Formula & Space group & Case & Theory & Remark & Result \\
\hline
Ti3ZrO8 & Pm, #6 & point defect Ti_{i}^0, 24-atom cell & r2SCAN+rVV10 & - & net spin magnetization integrated over the cell 2 Bohr magnetons; largest atomic spin magnetic moment 0.679 Bohr magnetons \\
ZrO2 & P42/nmc & N substituting for O, 1 in 16 & DFT (LDA) & - & net spin magnetization integrated over the cell 1 Bohr magnetons; largest atomic spin magnetic moment 0.671 Bohr magnetons \\
diamond cubic Si & Fd-3m & neutral Si vacancy, 32-atom cell & HSE03 & doubtful & net spin magnetization integrated over the cell 0.500 Bohr magnetons; largest atomic spin magnetic moment 0.039 Bohr magnetons \\
AlGa2N3 & P3m1, #156 & point defect Sn_{Al} (site 2 of 2), 25% Sn & PW91 & doubtful & net spin magnetization integrated over the cell 0.364 Bohr magnetons; largest atomic spin magnetic moment 0.168 Bohr magnetons \\
AlInPAs & Pmm2, #25 & point defect S_{As}, 12.5% S & DFT-PBE & doubtful: the moment doesn't fit the electron count, so bands are partly filled on this k-mesh & net spin magnetization integrated over the cell 0.774 Bohr magnetons; largest atomic spin magnetic moment 0.046 Bohr magnetons \\
Li2NbBiO6 & R-3 & Ti substituting for Bi, 1 in 4 & DFT-PBE & - & net spin magnetization integrated over the cell 0.998 Bohr magnetons; largest atomic spin magnetic moment 0.133 Bohr magnetons \\
WMoSe4 & P-6m2 & neutral Mo-on-Se antisite (next to 3 W), 24-atom cell & optB88-vdW & - & net spin magnetization integrated over the cell 2 Bohr magnetons; largest atomic spin magnetic moment 1.687 Bohr magnetons \\
ZnGaInO4 & R3m, #160 & point defect Cd_{Ga}, 1 in 4 & RPBE & - & net spin magnetization integrated over the cell 0.995 Bohr magnetons; largest atomic spin magnetic moment 0.232 Bohr magnetons \\
AlN & - & point defect Si_{Al} in a sheet, 1 in 16 & DFT (LDA) & doubtful: the moment doesn't fit the electron count, so bands are partly filled on this k-mesh & net spin magnetization integrated over the cell 0.500 Bohr magnetons; largest atomic spin magnetic moment 0.009 Bohr magnetons \\
GeSiN2O & P21, #4 & point defect B_{Si}, 16.7% B & DFT-PBEsol & - & net spin magnetization integrated over the cell 1 Bohr magnetons; largest atomic spin magnetic moment 0.212 Bohr magnetons \\
In5PAs3Sb & Cm, #8 & point defect V_{As}^0 (site 2 of 3), 30-atom cell & mBJ & doubtful & net spin magnetization integrated over the cell 0.250 Bohr magnetons; largest atomic spin magnetic moment 0.027 Bohr magnetons \\
Al2InYSc2N6 & P1, #1 & point defect C_{N} (site 2 of 6), 16.7% C & DFT-PBE & doubtful: the moment doesn't fit the electron count, so bands are partly filled on this k-mesh & net spin magnetization integrated over the cell 0.600 Bohr magnetons; largest atomic spin magnetic moment 0.196 Bohr magnetons \\
ilmenite-type SnMnO3 & R-3, #148 & point defect Cr_{Sn}, 1 in 8 & r2SCAN+rVV10 & - & net spin magnetization integrated over the cell 2 Bohr magnetons; largest atomic spin magnetic moment 4.142 Bohr magnetons \\
BiSbTe2 & P3m1, #156 & point defect Sb_{i}^0, 36-atom cell & revTPSS & doubtful & net spin magnetization integrated over the cell 0.344 Bohr magnetons; largest atomic spin magnetic moment 0.044 Bohr magnetons \\
WMoS2Te2 & P-6m2 & neutral W-on-Te antisite, 24-atom cell & rVV10 & doubtful & net spin magnetization integrated over the cell 0.232 Bohr magnetons; largest atomic spin magnetic moment 0.045 Bohr magnetons \\
Ga2AlP3 & P3m1 & neutral F interstitial, 24-atom cell & DFT (LDA) & doubtful & net spin magnetization integrated over the cell 0.000 Bohr magnetons; largest atomic spin magnetic moment 0.000 Bohr magnetons \\
GeSiO4 & Cmmm & N substituting for O (next to 1 Ge and 2 Si), under +1% of biaxial strain in the (001) plane ({001} on the underlying tetragonal axes), 6.25% N & DFT-PBEsol & - & net spin magnetization integrated over the cell 1 Bohr magnetons \\
ZrHfSi2O8 & I-4, #82 & point defect Ga_{Si} (site 1 of 2), 1 in 4 & vdW-DF & - & net spin magnetization integrated over the cell 0.992 Bohr magnetons; largest atomic spin magnetic moment 0.105 Bohr magnetons \\
B2NP & R3m, #160 & point defect V_{P}^0, 52-atom cell & DFT-r2SCAN & doubtful & net spin magnetization integrated over the cell 0.999 Bohr magnetons; largest atomic spin magnetic moment 0.396 Bohr magnetons \\
LaAgO2 & R-3m & neutral O interstitial, 28-atom cell & DFT (LDA) & - & net spin magnetization integrated over the cell 2 Bohr magnetons; largest atomic spin magnetic moment 0.803 Bohr magnetons \\
alpha-Si3N4 & - & point defect B_{Si} (site 2 of 2), 1 in 12 & DFT-PBE & doubtful & net spin magnetization integrated over the cell 0.486 Bohr magnetons; largest atomic spin magnetic moment 0.070 Bohr magnetons \\
demicheleite-(Br) (BiSBr) & Pnma & Cd substituting for Bi, 1 in 8 & PBE+D3(BJ) & - & net spin magnetization integrated over the cell 1 Bohr magnetons; largest atomic spin magnetic moment 0.298 Bohr magnetons \\
SnK2GeSb2 & P3m1, #156 & point defect Bi_{Sn} (site 1 of 2), 1 in 8 & DFT (LDA) & doubtful & net spin magnetization integrated over the cell 0.356 Bohr magnetons; largest atomic spin magnetic moment 0.059 Bohr magnetons \\
TiSiO4 & F-43m & F substituting for O, 6.25% F & vdW-DF2 & - & net spin magnetization integrated over the cell 1 Bohr magnetons; largest atomic spin magnetic moment 0.686 Bohr magnetons \\
GaS & - & point defect S_{Ga}^0 in a sheet, 36-atom cell & PBE+D3 & - & net spin magnetization integrated over the cell 1 Bohr magnetons; largest atomic spin magnetic moment 0.454 Bohr magnetons \\
NaBiF2Cl2 & P4mm & Se substituting for Cl (next to 4 Bi, 4 Cl, 4 F and 1 Na), 1 in 8 & PBEsol+D3(BJ) & - & net spin magnetization integrated over the cell 1 Bohr magnetons; largest atomic spin magnetic moment 0.608 Bohr magnetons \\
ScAlCS & Pmm2 & neutral Sc vacancy, 32-atom cell & DFT-PBEsol & - & net spin magnetization integrated over the cell 0.998 Bohr magnetons; largest atomic spin magnetic moment 0.192 Bohr magnetons \\
Ta2HfMgO8 & C2, #5 & point defect V_{Ta}^0 (site 1 of 2), 24-atom cell & DFT-PBE & - & net spin magnetization integrated over the cell 5 Bohr magnetons \\
Al4P3As & P-4m2, #115 & point defect V_{As}^0, under +1.5% of biaxial strain in the (001) plane, 32-atom cell & DFT (LDA) & doubtful & net spin magnetization integrated over the cell 0.970 Bohr magnetons \\
LiSbSn2O6 & R3, #146 & point defect V_{Sn}^0 (site 1 of 2), 30-atom cell & DFT-r2SCAN & doubtful & net spin magnetization integrated over the cell 0.125 Bohr magnetons; largest atomic spin magnetic moment 0.037 Bohr magnetons \\
stishovite (SiO2) & P42/mnm, #136 & point defect V_{Si}^0, 24-atom cell & DFT-PBEsol & doubtful: the moment doesn't fit the electron count, so bands are partly filled on this k-mesh & net spin magnetization integrated over the cell 3.094 Bohr magnetons; largest atomic spin magnetic moment 0.434 Bohr magnetons \\
dolomite MgCaC2O6 & R-3, #148 & point defect V_{Mg}^0, 40-atom cell & PBE+D3(BJ) & - & net spin magnetization integrated over the cell 2 Bohr magnetons; largest atomic spin magnetic moment 0.159 Bohr magnetons \\